Computed values

crystal; symmetry; theory; WGP extinction ratio at 248 nm [dB]; wire-grid transmittance T at λ = 248 nm [%]
MgTiN2; R-3m; Meep, on r2SCAN with the gap of HSE06; 15.7; 59